HSE06 on r2SCAN geometries run on MgZnO2, Pmc2₁ phase, with 12.5% of Zn replaced by W (2.6 × 10^21 cm^-3), ordered alloy, neutral dopant supercell, cell not relaxed after doping (undoped r2SCAN lattice), m site, no spin-orbit (remark: not checked against measurements; the host is distorted throughout the cell; another form is close in energy, and other methods may prefer it; the valence band edge is ill-defined) finished: band centre of the lowest spin-minority W d band within the conduction band, measured from the valence band maximum = 6.25 eV, onset of the lowest minority-spin W d-derived states in the conduction band above the VBM = 5.58 eV, top of the lowest spin-minority W d-derived band in the CB, measured from the VBM = 6.89 eV, occupancy of the lowest W d level in the conduction band, minority spin = 0.0 %, percentage of the lowest minority-spin W d level in the conduction band residing on W = 60 %